Calculated properties

Q: What does r2SCAN give for Al2SnSe (I-42d, #122) (lattice parameters set to Al2SnTe values) (remark: doubtful)?
A: The static ε_r is 17.

Q: What does PBEsol give for Ca2Al4Se3S5 (P1)?
A: The average high-frequency dielectric constant is 5.598 and the orientationally averaged refractive index in the long-wavelength limit is 2.366.

Task: estimate the HSE12s result for Pd2AuIn3 (P-3m1) (remark: without LO-TO splitting).
Answer: maximum zone-center phonon frequency (no LO-TO splitting) 140 cm⁻¹

Q: What does rSCAN give for MgRuPd2 (P4/mmm)?
A: The average DOS within approximately ±0.2 eV of the Fermi level is 1.162 states/eV per atom and the average electron speed at the Fermi level is 3.016 10⁵ m/s.

Q: What does rVV10 give for Ni2Te (Cmcm) (+1.5% biaxial strain in the (010) plane)?
A: The average DOS within approximately ±0.2 eV of the Fermi level is 1.244 states/eV per atom, the E_strained − E_unstrained is 2.098 meV per atom and the average in-plane normal stress (+ tensile, − compressive) is 1.101 GPa.

Q: What does vdW-DF-cx give for CaLaPd2As2 (P-3m1, #164)?
A: The volume per atom is 21 Å³ per atom.

Q: What does PBEsol give for ScTlSnBr6 (P312, #149) (-0.75% axial strain in the [1-100] direction)?
A: The average high-frequency dielectric constant is 4.692 and the orientationally averaged refractive index in the long-wavelength limit is 2.166.

Task: estimate the HSE06 result for Ru4As6BiP (Cm, #8).
Answer: E_f -0.5 eV per atom

Q: What does r2SCAN give for IrPtGeSi (Pmn21)?
A: The average DOS within approximately ±0.2 eV of the Fermi level is 0.130 states/eV per atom.

Q: What does HSE06 give for PdTe2 (palladium ditelluride) (P-3m1, #164) (uniaxial strain ∥ [11-20]: +2%, transverse dimensions constant) (remark: without LO-TO splitting)?
A: The maximum zone-center phonon frequency (no LO-TO splitting) is 184 cm⁻¹.

Task: estimate the LDA result for VN2S6 (R3, #146) (remark: doubtful: this method may have relaxed the cell to another structure than the given one).
Answer: average DOS within approximately ±0.2 eV of the Fermi level 0.392 states/eV per atom

Task: estimate the MACE-MPA-0+D3(BJ) (machine-learned potential) result for BeZn3S4 (P-43m).
Answer: lowest zone-centre optic mode frequency (negative when imaginary) 88.91 cm⁻¹

Q: What does MACE-MPA-0 (machine-learned potential) give for In5N4Sb (R3m, #160) (remark: without LO-TO splitting)?
A: The maximum zone-center phonon frequency (no LO-TO splitting) is 558 cm⁻¹.

Task: estimate the AM05+SOC result for Nb3Ru (Fm-3m, #225).
Answer: average DOS within approximately ±0.2 eV of the Fermi level 0.565 states/eV per atom

Task: estimate the HISS result for Fe4Ir (I4/m).
Answer: net magnetization 2.6 μ_B/atom

Q: What does PET-OMat-S (machine-learned potential) give for Mg5ZnO6 (R32, #155) (+1% biaxial (0001) strain at constant perpendicular cell length)?
A: The E_strained − E_unstrained is 2.014 meV per atom and the average in-plane normal stress (+ tensile, − compressive) is 2.734 GPa.